{"compound": "C12H12Br2Cl2CuN2", "space_group": "P-1", "method": "r²SCAN+rVV10 shifted to the HSE06 gap", "refractive index at 589 nm (at 46° from b)": 1.77, "refractive index at 589 nm (at 34° from c)": 1.89, "refractive index at 589 nm (at 36° from a)": 1.95}